{"formula": "hydroxylated monoclinic HfO2(001), with 7.6 bridging OH per nm², then modified (OH replaced by Cl: 5.7 per nm²)", "case": "recoil ejection of HfCl from the surface, kick along the outward normal to the group HfCl as a whole with ligands that it shared with its neighbours, which has 4 Hf-O, 1 Hf-Cl and 1 Cl-Hf bonds to the surface and whose Hf lies 2.52 Å below the highest atom, 1.06 nm² cell at 0 K, one trajectory after a recoil of 13.77 eV, the departing fragment being the kicked atoms with any ligands that hung on them, less any that have broken away", "xc": "r²SCAN molecular dynamics", "remark": "may be off, as the trajectory didn't conserve energy well", "force pulling the departing fragment back at t = 247.3 fs [eV/Å]": 2.01, "force pulling the departing fragment back at t = 414.84 fs [eV/Å]": -0.84, "force pulling the departing fragment back at t = 575.34 fs [eV/Å]": -0.06}
{"formula": "bare TiN(100) modified by O replacing N (11.2 per square nanometre)", "case": "recoil ejection of TiO from the surface, kick along the outward normal to the group TiO as a whole with ligands that it shared with its neighbours, which has 4 Ti-O and 3 O-Ti bonds to the surface and whose Ti lies 0.88 Å below the highest atom, 0.71 nm² cell at 0 K, one trajectory after a recoil of 7.328 eV, the departing fragment being the kicked atoms with any ligands that hung on them, less any that have broken away", "xc": "r²SCAN molecular dynamics", "force pulling the departing fragment back at t = 175.71 fs [eV/Å]": 0.17, "force pulling the departing fragment back at t = 178.51 fs [eV/Å]": 0.17}
{"formula": "clean amorphous InGaZnO4 after replacing O with 2 F at 7.7 nm⁻²", "case": "recoil ejection of In from the surface, kick along the outward normal to the In atom, which has 2 In-O and 4 In-F bonds to the surface and lies 1.78 Å below the highest atom, 1.16 nm² cell at 0 K, one trajectory after a recoil of 8.822 eV, the departing fragment being the kicked atoms with any ligands that hung on them, less any that have broken away", "xc": "r²SCAN molecular dynamics", "remark": "may be off, as the trajectory didn't conserve energy well; a learned potential made the glass", "force pulling the departing fragment back at t = 14.87 fs [eV/Å]": 4.36, "force pulling the departing fragment back at t = 31.3 fs [eV/Å]": 3.84, "force pulling the departing fragment back at t = 49.3 fs [eV/Å]": 3.60, "force pulling the departing fragment back at t = 70.3 fs [eV/Å]": 2.86, "force pulling the departing fragment back at t = 106.3 fs [eV/Å]": 1.28, "force pulling the departing fragment back at t = 166.31 fs [eV/Å]": -2.00}